Computed values

Crystal	Symmetry	Theory	Result
delta-Al3Ni2	No. 164	PBEsol	density of states within about 0.4 eV of the Fermi energy 0.283 states/eV per atom; maximum zone-centre phonon frequency ω_max of the modelled cell 383.6 1/cm
Ni2MoSi3	No. 160	r²SCAN	density of states within about 0.4 eV of the Fermi energy 0.454 states/eV per atom
platinum silicide	No. 129	r²SCAN	density of states within about 0.4 eV of the Fermi energy 0.161 states/eV per atom
GaFe3Ge2	No. 65	HSE06	density of states within about 0.4 eV of the Fermi energy 0.343 states/eV per atom; spin polarization near EF -6.42 %; max. atomic spin moment ms 2.828 μ_B
Ni2Ta	No. 227	revTPSS	density of states within about 0.4 eV of the Fermi energy 1.229 states/eV per atom
Pd2SO	No. 69	r²SCAN	density of states within about 0.4 eV of the Fermi energy 0.245 states/eV per atom; Voigt–Reuss–Hill shear modulus 24.69 GPa; Young's modulus E in the Hill approximation 69.76 GPa; maximum zone-centre phonon frequency ω_max of the modelled cell 483.8 1/cm; mixing energy relative to PdO and PdS in the P42/mmc structure 81.04 meV/atom; Poisson's ratio (Hill) 0.413
Zn2Mg3Ag	No. 38	HISS	density of states within about 0.4 eV of the Fermi energy 0.216 states/eV per atom; maximum zone-centre phonon frequency ω_max of the modelled cell 288.2 1/cm
Ca2Pt2Ga	C2/m	HSE06	density of states within about 0.4 eV of the Fermi energy 0.344 states/eV per atom